Calculated properties

r²SCAN+rVV10 predicts that the cubic VH<sub>2</sub>(111)/cubic BaNbO<sub>3</sub>(111) interface has a W<sub>sep</sub> of 2.83 J/m², a shortest interatomic distance across the interface of 2.08 Å and a contact potential difference V<sub>CPD</sub> of 0.47 eV.
r²SCAN gives substitutional As on the Si site at the MoSi<sub>2</sub>(110)/Si(111) interface (0.49×10¹⁴ per cm²) (remark: the contact is strongly strained; an idealized interface; this method failed its lab check) an impurity energy at the interface relative to the Si interior of -0.61 eV and an E<sub>seg</sub> (relative to bulk MoSi<sub>2</sub>) of -1.20 eV.
r²SCAN predicts that Mg in place of Ge or Si at the interface of Ge on Si0.25Ge0.75(001) (1.59×10¹⁴ per cm²) (remark: the alloy is an ordered stand-in) has a ΔE (substituting for Ge in bulk Si<sub>0.25</sub>Ge<sub>0.75</sub>, relative to the main interface site) of 0.22 eV, a ΔE (substituting for Si in bulk Si<sub>0.25</sub>Ge<sub>0.75</sub>, relative to the main interface site) of 0.21 eV, an energy change on moving the dopant from the main interface site to the Si site in the sixth atomic layer on the Si<sub>0.25</sub>Ge<sub>0.75</sub> side of 0.21 eV, a ΔE vs. main interface site (Si site, 3rd atomic layer of Si<sub>0.25</sub>Ge<sub>0.75</sub>) of 0.21 eV, a solute energy relative to the main interface site (substituted for Si, second atomic layer on the Si<sub>0.25</sub>Ge<sub>0.75</sub> side) of 0.19 eV and a relative energy E<sub>rel</sub> at the germanium site in the 1st atomic plane of Si<sub>0.25</sub>Ge<sub>0.75</sub> (main interface site taken as zero) of 0.18 eV.
r²SCAN+rVV10 predicts that the scheelite-type ZrGeO<sub>4</sub>(001)/orthorhombic GeS(001) interface has a W<sub>sep</sub> of 0.42 J/m², a shortest interatomic distance across the interface of 2.36 Å and a potential step due to the interface dipole of 0.25 eV.
r²SCAN+rVV10 with HSE06 band edges predicts that NiAl(110) on LaScO3(001) (orthorhombic perovskite structure) has an n-type SBH of 2.14 eV.
r²SCAN+rVV10 predicts that Im-3m Cr(110) on P-3m1 TiS2(0001) (remark: this method failed a lab check: work of separation) has a W<sub>sep</sub> of 2.38 J/m².
r²SCAN+rVV10 predicts that the pyrite-type CuS<sub>2</sub>(100)/tetragonal TiAl(110) interface has a W<sub>sep</sub> of 3.61 J/m², a shortest interatomic distance across the interface of 2.24 Å and a contact potential difference V<sub>CPD</sub> of 1.03 eV.
r²SCAN+rVV10 gives Ti(0001) on ZrO2(210) (polar orthorhombic hafnia structure) a vertical distance across the interface of 1.27 Å.
r²SCAN+rVV10 predicts that the cubic InAs(110)/cubic HfPdSn(110) interface has a W<sub>sep</sub> of 2.18 J/m², a shortest interatomic distance across the interface of 2.57 Å and a potential step due to the interface dipole of 0.00 eV.
r²SCAN gives the crystalline Re<sub>3</sub>Hf–amorphous ZrO<sub>2</sub> interface, with 4.5 O/nm² at the interface (remark: a learned potential made the glass) a work function of the separated electrode of 4.650 eV and a work of adhesion W<sub>ad</sub> for rigid separation of 3.653 J/m².
r²SCAN predicts that the interface between ZrPt<sub>3</sub> and CdSe(0001) has a specific interfacial energy of 1.09 J/m².
r²SCAN with HSE06 band edges predicts that the interface between VGe<sub>2</sub> and diamond(111) (remark: this method failed its lab check) has an n-type SBH of 3.82 eV and a p-type SBH of 1.48 eV.
r²SCAN+rVV10 gives Al(001) on a Sr-terminated SrHfO<sub>3</sub>(101) substrate a vertical distance across the interface of 2.37 Å.
r²SCAN predicts that Ta on amorphous ZrO2 (remark: a learned potential made the glass; this method failed a lab check: effective work function on HfO₂) has an EWF of 3.960 eV.
r²SCAN+rVV10 with HSE06 band edges gives P63/mmc Ti(10-10) on P213 RuSi(100) (remark: this method failed a lab check: a barrier's change between two metals on one substrate) an n-type SBH of 0.42 eV and a p-type SBH of 0.28 eV.
r²SCAN+rVV10 with HSE06 band edges predicts that monoclinic LaVO<sub>4</sub>(011) with an orthorhombic Cu<sub>3</sub>Ge(100) overlayer (remark: this method failed a lab check: a barrier's change between two metals on one substrate) has an n-type SBH of 1.00 eV and a p-type SBH of 4.12 eV.